Computed values

According to DFT-r2SCAN, an interstitial Ca in PSG, P/Si = 0.125 (charge +1, mean over cells' lowest sites) (remark: the glass is a bond-switching model; charge or spin leaves the guest in some cells) has a Bader charge of Ca of 1.68 e and a net spin moment of 1 μB.
At the r²SCAN+rVV10 level, one Ca atom on free-standing monolayer 1H-MoTe2 with one Te vacancy in the upper face (where it lands from below) shows a Bader charge of Ca of 1.43 e, a Hirshfeld moment of Ca of 0.01 μB, a net spin moment of 2 μB and a shortest Ca-Te distance of 2.92 Å.
At the DFT-r2SCAN level, vacancy-mediated Ca diffusion in B₂Hf in P6/mmm (on Hf's site, paired with a vacancy of Hf) shows a Bader charge of Ca (at the transition state) of 1.11 e, a magnetic moment of Ca (at the transition state) of 0 μB, a relaxation volume (at the transition state) of 6.9 Å³, a shortest Ca-B distance (at the transition state) of 2.49 Å and a shortest Ca-Hf distance (at the transition state) of 2.60 Å.
At the DFT-r2SCAN level, a complex of a Ca substitutional on Hf and an O vacancy in monoclinic HfO₂ (charge 0, on the O site with 3 Hf at 2.04 to 2.14 Å, atom: Ca with 6 O at 2.19 to 2.34 Å, part of the defect) shows a Bader charge of Ca (ground state) of 1.56 e.
According to r²SCAN+rVV10, one Ca atom on free-standing monolayer 1H-WSe2 with one Se vacancy in the upper face (where it lands from above) has a Bader charge of Ca of 1.41 e, a Hirshfeld moment of Ca of 0.22 μB, a net spin moment of 2 μB and a shortest Ca-W distance of 3.10 Å.
At the DFT-r2SCAN level, a Ca substitutional on Ta in N₃Ta₄ in I4/mmm (vacancy-ordered rock-salt structure, the lowest of the inequivalent sites) shows a Bader charge of Ca of 1.28 e, a magnetic moment of Ca of 0 μB, a relaxation volume of 4.6 Å³ and a shortest Ca-N distance of 2.27 Å.